Crystal & Space group & System & Functional & Remark & Surface formation energy [J m⁻²] \\
\hline
(110)-oriented Ga$_2$S$_2$Te surface & Cc, no. 9 & - & r²SCAN+rVV10 & may be polar & 0.5 \\
cinnabar-type HgSe & P3221 & (10-10) surface & r²SCAN+rVV10 & - & 0.3 \\
Sr-Ag-Au compound SrAg$_2$Au$_4$ & I4/mmm, no. 139 & (110) surface & r²SCAN & - & 0.7 \\
MoGeSi & I4mm & (001) surface & r²SCAN & - & 1.9 \\
magnesium cadmium sulfide (MgCd$_2$S$_3$) & Cmc2$_1$, no. 36 & (010) surface & r²SCAN & - & 0.5 \\
dysprosium magnesium sulfide (Dy$_4$MgS$_7$) & C2/m, no. 12 & (10$\bar{1}$) surface & r²SCAN+rVV10 & - & 0.9 \\
Ca2Ga3Ge & Pmm2 & (010) surface & r²SCAN & - & 1.1 \\
(110)-oriented ordered Mg$_{0.75}$Zn$_{0.25}$O surface & Pm$\bar{3}$m, no. 221 & - & r²SCAN & - & 1.6 \\
(10$\bar{1}$7)-oriented SSb$_4$Se$_2$ surface & R$\bar{3}$m, no. 166 & - & r²SCAN+D4 & - & 0.4 \\
aluminum lead telluride (Al$_2$PbTe) & I$\bar{4}$2d, no. 122 & (110) surface & r²SCAN+rVV10 & - & 0.6 \\
Sr-Sn-Bi compound Sr$_2$SnBi$_2$ & Cmc2$_1$, no. 36 & (021) surface & r²SCAN+rVV10 & may be polar & 0.6 \\
(311)-oriented magnesium thioaluminate surface & Fd$\bar{3}$m, no. 227 & - & r²SCAN & - & 0.7 \\
(311)-oriented bismuth diselenide surface & C2/m, no. 12 & - & r²SCAN+rVV10 & - & 0.4 \\
(20$\bar{2}$1)-oriented silver cobaltite surface & P6$_3$/mmc, no. 194 & spin-paired calculation & r²SCAN+U & may be polar & 1.4 \\
Ta-Mn compound Ta$_5$Mn$_3$ & P$\bar{4}$m2, no. 115 & (201) surface & r²SCAN & - & 2.5 \\
Hf-Ti-Ir compound HfTiIr & Imma, no. 74 & (100) surface & r²SCAN & - & 2.4 \\